{"formula": "MgBi2O6", "sg": "P42/mnm", "case": "substitutional chromium impurity at the bismuth site (Cr_Bi), 1 in 8", "xc": "DFT-PBEsol", "substitution energy [eV]": -2.22}